First-principles data

formula & space group & system & method & remark & result \\
\hline
rutile tin dioxide & P4$_2$/mnm & osmium dopant on a tin site, lowest-energy configuration for each charge state & HSE06 & the supercell may bias an open shell's anisotropy; not checked against measurements & algebraically smallest eigenvalue of P$_{ij}$, the elastic dipole tensor, in the +1 charge state with E$_F$ at the valence-band edge (positive if the crystal expands) -8.4 eV; elastic dipole P$_{mid}$ (intermediate eigenvalue, positive for outward expansion of the crystal), charge +1, E$_F$ = VBM -6.1 eV; P$_1$ in the +1 charge state for E$_F$ = E$_v$ (elastic dipole principal values ordered P$_1$ ≥ P$_2$ ≥ P$_3$, positive for dilatation of the crystal) -3.2 eV \\
4H-silicon carbide & P6$_3$mc & defect pair of a nitrogen dopant on a carbon site and a chlorine dopant on a carbon site, lowest-energy configuration for each charge state & r²SCAN & not checked against measurements & lowest principal value of the force dipole tensor at defect charge q = 0 (positive when it dilates the crystal) 9.3 eV; P$_2$ (q = 0), elastic dipole tensor eigenvalue with P$_1$ ≤ P$_2$ ≤ P$_3$ (positive for expansion) 15.8 eV; elastic dipole tensor, max. principal value (q = 0, > 0 for expansion) 32.7 eV \\